Calculated properties

formula & space group & functional & planar-surface α_s [%] & quasi-static Q_LSPR (−ε_1/ε_2) at 633 nm & spectral reflectance at 633 nm [%] & luminous transmittance in daylight (10 nm film) [%] & 633 nm reflectivity contrast between light polarizations [points] & average interband ε_2 from 800 to 2500 nm \\
\hline
Sr2Mg2Rh & P21/m & r2SCAN meta-GGA & 35 & 0.69 & 58 & 44 & 19 & 32.5 \\